Computed values

1. MnAl in Pm-3m: DFT (LDA) magnetization M 0.88 μB/atom